Calculated properties

Bi5CuS8 (space group C2) was studied in r2SCAN+rVV10, where its atomic volume equals 24 Å³ per atom.

Within HSE06 hybrid DFT, orthorhombic CaRbBr3 (space group Pnma) is found to have a computed Eg^dir of 5.65 eV.

The (201) surface plane of orthorhombic CsI5 (space group Cmcm) was studied in r2SCAN+rVV10, where its surface energy per unit area equals 0.1 J m⁻².

orthorhombic Bi2Hf3Sb (space group Cmcm) was studied in r2SCAN meta-GGA, where its total magnetic moment per atom equals 0.0 μB per atom.

Within r2SCAN+rVV10, tetragonal Ga2CuTe4 (space group I-4) is found to have a heat of formation of -0.3 eV/atom.

Within r2SCAN+rVV10, trigonal Os2Th4I3 (space group P-3m1) is found to have a heat of formation of -0.9 eV/atom.

Within r2SCAN+rVV10, ZrTeS (space group P-3m1) is found to have a shear modulus G of 21 GPa and a tensile modulus of 52 GPa.

The (112) surface of I3Br (space group P-1) was studied in r2SCAN+rVV10, where its surface energy per unit area equals 0.2 J m⁻².